Simulation summary

compound & space group & case & functional & remark & result \\
\hline
Nb₂V₂CN₃ & P3m1, #156 & - & PET-MAD-S 1.6 (machine-learned potential) & - & bulk modulus B 287 GPa \\
Ti2Os & P-3m1 & - & SevenNet-l3i5 (machine-learned potential) & without LO-TO splitting & highest optical phonon frequency at Γ 258 1/cm \\
HfZrMo2Ge2 & I4mm & - & HISS & - & volume 17.3 Å³ per atom \\
Na₂PdS₂ & Cmc2₁, #36 & - & PBEsol & - & transverse acoustic velocity vT in polycrystalline form 2.123 km/s; Debye characteristic temperature from elastic data 262.2 K \\
Ca3Hg2P4 & C2/m & - & r²SCAN+D3(BJ)-ATM & - & E_form -0.83 eV atom⁻¹ \\
ScAgSSe & R3m & - & r2SCAN & - & direction-averaged hole mass mh (harmonic mean) 0.427 m_0 \\
BaAu₂Ge₂ & I4/mmm, #139 & - & LDA & - & density of states N(E) averaged over approximately EF ± 0.2 eV 0.364 states/eV per atom \\
VAgZn₂ & P4/mmm, #123 & - & r²SCAN+D3(BJ)-ATM & - & volume 14.3 Å³ per atom \\
Mg₂Hg₄TeSe₅ & Cm, #8 & - & r2SCAN & - & calculated E_gap 0.44 eV \\
In₂Se₂BrI & Cm, #8 & - & HSE06+D3 & without LO-TO splitting & highest optical phonon frequency at Γ 253 1/cm \\
Sc2AuAg3 & P4mm & - & PET-OMat-S (machine-learned potential) & - & E_form -0.46 eV atom⁻¹ \\
ZnSnBi₂ & I4̄2d, #122 & - & vdW-DF-cx & - & density of states N(E) averaged over approximately EF ± 0.2 eV 0.110 states/eV per atom \\
SrSn₄Se₅ & Immm, #71 & -2% axial strain in the [010] direction & r2SCAN & - & volume 27.7 Å³ per atom \\
In₃Al₃P₅As & Cm, #8 & - & HISS & doubtful & electron band mass 0.31 m_0 \\
PF5 & P63/mmc & at 0.5 GPa & HSE06+D3 & - & calculated E_gap 10.07 eV \\
TiRhAs & F4̄3m, #216 & - & PET-OMat-S (machine-learned potential) & - & lowest optical-branch frequency at the BZ center (negative for an imaginary mode) 210.7 1/cm; average κL at 300 K 27.30 W m-1 K-1; average lattice thermal conductivity of the isotopically pure crystal at 300 K 27.59 W m-1 K-1 \\